Within DFT (LDA), tetragonal Zr$_3$Si$_2$ in P4/mbm (lattice parameters set to La$_3$Si$_2$ values) is found to have a DOS within ~0.2 eV of E$_F$ of 1.153 states/eV per atom. 2H-copper(I) aluminate in P6$_3$/mmc (-2% (0001) biaxial strain) was studied in DFT-PBEsol, where its elastic strain energy equals 10.25 meV atom⁻¹. Within DFT-PBE, zinc-blende GaN in F-43m (+0.75% uniaxial strain along [001]) is found to have a crystallographic density D$_x$ of 5.893 g cm⁻³, an average nearest-neighbor distance ⟨d$_{NN}$⟩ of 1.972 Å, a minimum first-shell coordination distance d$_{min}$ of Ga of 1.972 Å, a longest center-to-vertex distance in the Ga coordination polyhedron of 1.972 Å and a mean transverse normal strain of -0.253 %. Measurements on unstrained GaN (zincblende, F-43m) find a density of 6.095 g/cm³. Within AM05+SOC, fluorite-type In$_2$Au is found to have a DOS within ~0.2 eV of E$_F$ of 0.352 states/eV per atom and an average Fermi velocity of 10.88 10⁵ m/s. PbSi3C4 in P3m1 (+0.75% uniaxial strain along [11-20]) was studied in DFT-PBE, where its computed electronic band gap equals 0.24 eV. Within GFN1-xTB (tight binding), tetragonal HfSi$_5$N$_8$ in I$\bar{4}$ is found to have an electron band mass of 4.35 m0. InAlNSb in R3m (+2% biaxial strain in the (0001) plane) was studied in MACE-MPA-0 (machine-learned potential), where its volume per atom equals 22.5 Å³/atom. tetragonal AlScLa$_2$O$_6$ in P4/mmm was studied in HSEsol, where its computed minimum vertical band gap equals 4.284 eV. Within DFT-PBE, tetragonal Ti$_2$SnSrSe$_6$ in P4/mmm (at 3 gigapascals) is found to have a volume per atom of 24.0 Å³/atom. Within PBE0, GaIn3O6 in R3 is found to have a computed minimum vertical band gap of 3.736 eV. orthorhombic RuCo$_2$Mn$_3$Ge$_6$ in Cmmm was studied in DFT-PBEsol (remark: doubtful), where its DOS within ~0.4 eV of E$_F$ equals 0.785 states/eV per atom and its spin polarisation of the electronic states near the Fermi level equals -7.54 %. Within PBE+U, orthorhombic FeIn$_2$RbF$_{10}$ in Pmma is found to have a maximum spin magnetic moment on a single atom of 4.430 Bohr magnetons.